First-principles data

crystal & case & method & remark & integrated spin density in charge state +2 [μ_B] & nearest C–C spacing across the vacancy for q = +2 [Å] \\
\hline
Si vacancy near the nitrided SiO$_2$/4H-SiC interfaces on both polar faces & 3.8 Å into the 4H-SiC from interface 2, the C face, (000-1), of 4H-SiC against nitrided SiO2, at a site bonded to 4 C & hybrid DFT (HSE06) & one site in one model; the defect moves or rebonds away from this site; its rebonding leaves an atom further out short of a bond & 0.00 & 1.52 \\